{"compound": "cubic AuGe2", "space_group": "Fm-3m", "method": "PBE", "remark": "doubtful: it includes the strain energy of another functional's geometry", "formation enthalpy [eV per atom]": 0.1}